Simulation summary

rev-vdW-DF2 gives the loss of one O atom from adsorbed MoO2Br2 to the Mo(110) surface, leaving MoOBr2* and O*, at a NH precoverage of 7.1 per nm² (simulation cell of 1.12 nm² in the surface plane) (remark: this method missed its lab check on clean surfaces' barriers; the layer has a lower arrangement that the search missed; the layer rearranges into a higher form than its reference, and a lower one may exist; the search may have missed a lower arrangement of the layer) an apparent activation barrier, referenced to the gas-phase reactant of -4.37 eV and a transition-state destabilization relative to the clean surface, both energies referenced to the gas (positive = less stable) of 0.71 eV.